* tetragonal Sr₂Pt₄In₃Ge (space group P4̄m2): r2SCAN Sr 4d projected DOS at the Fermi level (states/eV per Sr atom) 0.35, Pt 5d projected DOS at the Fermi level (states/eV per Pt atom) 0.26, In 5s projected DOS at the Fermi level (states/eV per In atom) 0.089, In 5p projected DOS at the Fermi level (states/eV per In atom) 0.39, Ge 4s projected DOS at the Fermi level (states/eV per Ge atom) 0.033, Ge 4p projected DOS at the Fermi level (states/eV per Ge atom) 0.55
* monoclinic Ag₄Br₂Cl₂F (space group C2/m): r²SCAN+rVV10 Ag 4d projected DOS at the Fermi level (states/eV per Ag atom) 0.70, Br 4p projected DOS at the Fermi level (states/eV per Br atom) 1.05, Cl 3p projected DOS at the Fermi level (states/eV per Cl atom) 0.70, F 2p projected DOS at the Fermi level (states/eV per F atom) 0.17
* trigonal Hg₂UF₆ (space group P3̄1m): r²SCAN+rVV10 Hg 5d projected DOS at the Fermi level (states/eV per Hg atom) 0.008, U 6d projected DOS at the Fermi level (states/eV per U atom) 0.005, U 5f projected DOS at the Fermi level (states/eV per U atom) 1.99, F 2p projected DOS at the Fermi level (states/eV per F atom) 0.008
* rhombohedral CaAg₂Al (space group R3̄m): r2SCAN Ca 3d projected DOS at the Fermi level (states/eV per Ca atom) 0.33, Ag 4d projected DOS at the Fermi level (states/eV per Ag atom) 0.054, Al 3p projected DOS at the Fermi level (states/eV per Al atom) 0.72
* ErNi2Si2 (space group I4/mmm): r2SCAN Er 5d projected DOS at the Fermi level (states/eV per Er atom) 0.65, Ni 3d projected DOS at the Fermi level (states/eV per Ni atom) 0.73, Si 3p projected DOS at the Fermi level (states/eV per Si atom) 0.32
* Ca2Pt3Ga (space group R-3m): r2SCAN Ca 3d projected DOS at the Fermi level (states/eV per Ca atom) 0.23, Pt 5d projected DOS at the Fermi level (states/eV per Pt atom) 0.23, Ga 4s projected DOS at the Fermi level (states/eV per Ga atom) 0.054, Ga 4p projected DOS at the Fermi level (states/eV per Ga atom) 0.44
* tetragonal Sc₅PdCu₄ (space group P4/mmm): r2SCAN Sc 3d projected DOS at the Fermi level (states/eV per Sc atom) 0.75, Pd 4d projected DOS at the Fermi level (states/eV per Pd atom) 0.16, Cu 3d projected DOS at the Fermi level (states/eV per Cu atom) 0.11
* orthorhombic CaNi₂Al₁₀ (space group Cmcm): r2SCAN Ca 3d projected DOS at the Fermi level (states/eV per Ca atom) 0.33, Ni 3d projected DOS at the Fermi level (states/eV per Ni atom) 0.43, Al 3p projected DOS at the Fermi level (states/eV per Al atom) 0.22
* hexagonal NbNiGa (space group P6₃/mmc): r2SCAN Nb 4d projected DOS at the Fermi level (states/eV per Nb atom) 1.20, Ni 3d projected DOS at the Fermi level (states/eV per Ni atom) 0.78, Ga 4s projected DOS at the Fermi level (states/eV per Ga atom) 0.033, Ga 4p projected DOS at the Fermi level (states/eV per Ga atom) 0.29
* hexagonal Ir₂ZnB (space group P6₃/mmc): r2SCAN Ir 5d projected DOS at the Fermi level (states/eV per Ir atom) 0.47, Zn 3d projected DOS at the Fermi level (states/eV per Zn atom) 0.015, B 2p projected DOS at the Fermi level (states/eV per B atom) 0.16
* trigonal YAl₂Si₂ (space group P3̄m1): r2SCAN Y 4d projected DOS at the Fermi level (states/eV per Y atom) 0.70, Al 3p projected DOS at the Fermi level (states/eV per Al atom) 0.13, Si 3p projected DOS at the Fermi level (states/eV per Si atom) 0.10
* La2RuAgGa (space group P21/m): r2SCAN La 5d projected DOS at the Fermi level (states/eV per La atom) 0.63, La 4f projected DOS at the Fermi level (states/eV per La atom) 0.082, Ru 4d projected DOS at the Fermi level (states/eV per Ru atom) 0.43, Ag 4d projected DOS at the Fermi level (states/eV per Ag atom) 0.043, Ga 4s projected DOS at the Fermi level (states/eV per Ga atom) 0.044, Ga 4p projected DOS at the Fermi level (states/eV per Ga atom) 0.53
* monoclinic Mg₅In₅Sn₂ (space group C2/m): r2SCAN In 5s projected DOS at the Fermi level (states/eV per In atom) 0.12, In 5p projected DOS at the Fermi level (states/eV per In atom) 0.37, Sn 5s projected DOS at the Fermi level (states/eV per Sn atom) 0.078, Sn 5p projected DOS at the Fermi level (states/eV per Sn atom) 0.43
* orthorhombic Pd₆Au₅As (space group Immm): r2SCAN Pd 4d projected DOS at the Fermi level (states/eV per Pd atom) 0.25, Au 5d projected DOS at the Fermi level (states/eV per Au atom) 0.091, As 4s projected DOS at the Fermi level (states/eV per As atom) 0.073, As 4p projected DOS at the Fermi level (states/eV per As atom) 0.43
* Zr4AgIn (space group Cmmm): r2SCAN Zr 4d projected DOS at the Fermi level (states/eV per Zr atom) 1.11, Ag 4d projected DOS at the Fermi level (states/eV per Ag atom) 0.070, In 5s projected DOS at the Fermi level (states/eV per In atom) 0.018, In 5p projected DOS at the Fermi level (states/eV per In atom) 0.60
* orthorhombic Sc₂RhCu (space group Pmma): r2SCAN Sc 3d projected DOS at the Fermi level (states/eV per Sc atom) 0.52, Rh 4d projected DOS at the Fermi level (states/eV per Rh atom) 0.30, Cu 3d projected DOS at the Fermi level (states/eV per Cu atom) 0.10